## Mg2Cd [Cmcm], +1.6% uniaxial strain along [010]
PBE results
longest distance from Mg to its first shell of neighbours: 3.247 Å
mean transverse strain: -0.371 %

## MgAg2SiSe4 [I-4, no. 82]
MACE-MPA-0 (machine-learned potential) results
volume: 25.9 Å³ per atom

## CsAuSe [Cmcm], +3.6% uniaxial strain along [100]
MACE-MPA-0 (machine-learned potential) results
energy relative to the unstrained cell: 3.373 meV/atom
uniaxial stress, positive in tension: 0.711 GPa

## SrPr2Ni2O7 [Cmcm, no. 63]
PBE+U results
volume: 12.6 Å³ per atom

## Cs4MnAs2Cl12 [R-3m], +1.5% uniaxial strain along [1-100], other dimensions held
PET-OMat-S+D3(BJ) (machine-learned potential) results
energy relative to the unstrained cell: 0.610 meV/atom
uniaxial stress, positive in tension: 0.428 GPa

## Mg4S2SeTe [P3m1, no. 156]
PET-OMat-S (machine-learned potential) results
energy of formation: -1.21 eV per atom

## AgCu5Sb2 [Amm2, no. 38]
PBE results
volume: 16.3 Å³ per atom

## TaReS2Se2 [P-6m2]
LDA results
density of states within about 0.2 eV of the Fermi level: 0.760 states/eV per atom
largest spin moment on one atom: 0.006 μB

## SnCdO2 [Pm]
PBE results
mean distance from the Cd site to its 4 nearest neighbours: 2.319 Å

## Y3ScCu4 [Im-3m, no. 229], under biaxial strain of +3% in the (001) plane, other dimensions fixed
PET-MAD-S 1.6 (machine-learned potential) results
energy relative to the unstrained cell: 18.55 meV/atom
mean in-plane stress, positive in tension: 4.759 GPa

## HfTiO4 [P-421m]
AM05 results
volume: 11.4 Å³ per atom

## WVS2Te2 [P-6m2, no. 187]
PBE results
net moment: 0.16 μB per atom

## MoReS3Te [P3m1, no. 156], under biaxial strain of -1% in the (0001) plane
LDA results
density of states within about 0.2 eV of the Fermi level: 0.311 states/eV per atom

## Fe2PtNi [Cmmm, no. 65], -2% strain applied along the [001] axis
PBE results
lattice constant a: 5.202 Å
lattice constant b: 7.488 Å
lattice constant c: 2.594 Å
density: 12.01 g/cm³
mean distance to the nearest neighbour: 2.594 Å
shortest distance from Ni to its first shell of neighbours: 2.594 Å

## SiGe [P3m1], +1.2% uniaxial strain along [11-20]
Tersoff (force field) results
energy relative to the unstrained cell: 1.373 meV/atom
uniaxial stress, positive in tension: 1.727 GPa

## TaNb2ZrN4 [R3m]
LAK results
remark: doubtful: it includes the strain energy of another functional's geometry
energy of formation: -1.19 eV per atom

## CaCuSnO4 [I4mm, no. 107]
SevenNet-l3i5 (machine-learned potential) results
remark: without LO-TO splitting
top optical phonon: 650 cm⁻¹

## NaLiNbO2 [P3m1], at 5 GPa
PBE results
change in volume: -7.102 %

## Mg3Sb2As2P2 [Cmm2, no. 35], +0.5% strain applied along the [010] axis
revTPSS results
density of states within about 0.2 eV of the Fermi level: 0.249 states/eV per atom

## CuAu-ordered Ga2PAs, under biaxial strain of -0.5% in the (001) plane
PBE results
energy relative to the unstrained cell: 0.496 meV/atom
mean in-plane stress, positive in tension: -0.611 GPa

## TiTa2Nb3N6 [P3m1, no. 156]
rev-vdW-DF2 results
remark: doubtful: it includes the strain energy of another functional's geometry
energy of formation: -1.49 eV per atom

## In4Sb3P [P-43m, no. 215]
MACE-MPA-0+D3(BJ) (machine-learned potential) results
bulk modulus: 48 GPa

## AgP2VSe6 [C2, no. 5]
rev-vdW-DF2 results
calculated band gap: 0.00 eV

## V2W5N7 [Amm2, no. 38]
r2SCAN results
calculated band gap: 0.00 eV

## InAg3O2 [R-3m, no. 166]
PBE results
density: 6.496 g/cm³
mean distance to the nearest neighbour: 2.138 Å
lattice constant a: 6.492 Å
lattice constant c: 9.885 Å
mean distance from the Ag site to its 2 nearest neighbours: 2.094 Å

## ZrZnSi [P-62m, no. 189]
MACE-MPA-0 (machine-learned potential) results
elastic constant C44: 85.62 GPa
Poisson's ratio (Hill average): 0.285
longitudinal speed of sound in a polycrystal: 5.645 km/s
transverse speed of sound in a polycrystal: 3.096 km/s
elastic Debye temperature: 400.9 K

## CdSnPBi [R3m, no. 160]
PET-OMAD-S (machine-learned potential) results
shear modulus (Hill average): 12.34 GPa
Young's modulus (Hill average): 33.55 GPa
elastic constant C11: 77.29 GPa
elastic constant C12: 37.16 GPa
elastic constant C13: 19.18 GPa
elastic constant C33: 59.78 GPa

## 2H-WTe2 [P63/mmc, no. 194]
optB88-vdW results
bulk modulus: 37 GPa

## Ca2BiTaO6 [P4/mmm]
SevenNet-0 (machine-learned potential) results
volume: 15.1 Å³ per atom

## Hg2STe [P3m1, no. 156], lattice parameters set to Cd2STe values
PET-MAD-S 1.6+D3(BJ) (machine-learned potential) results
shear modulus (Hill average): 12.91 GPa
Young's modulus (Hill average): 35.80 GPa
elastic constant C11: 69.36 GPa
elastic constant C12: 45.12 GPa
elastic constant C13: 39.51 GPa
elastic constant C33: 86.99 GPa

## Sn3GeO8 [C2/m], -2.4% uniaxial strain along [010]
rigid-ion Morse (force field) results
energy relative to the unstrained cell: 7.992 meV/atom
uniaxial stress, positive in tension: -9.573 GPa

## cubic perovskite CaHfO3, under 8 GPa
HSE06@PBE results
calculated band gap: 5.56 eV